Calculated properties

At the harmonic transition-state theory on r2SCAN+rVV10//rev-vdW-DF2 level, the reaction of adsorbed Zn(C2H5)2 with adsorbed MoOF4 to form adsorbed Zn(C2H5)2F and MoOF3 on Mo(110) (remark: the same calculation in rev-vdW-DF2 missed its lab check on barriers; a bond is so stretched that an adsorbate may be little more than its pieces; the barrier may be too low, as DFT didn't follow the whole path) shows a log10 of the reverse rate constant in s⁻¹ at 300 °C, per site at unit coverages of 6.7.